At the HSE level, a V_O–H complex near the SiO2/polar GaN interface (interface 1, GaN (0001) (Ga face)/amorphous SiO2, d = 5.8 Å into the SiO2) (remark: one site in one model; not checked against measurements) shows a binding energy (positive if bound) relative to interstitial H 3.9 Å into the amorphous SiO2 (Fermi level at the CBM of GaN) of 0.77 eV.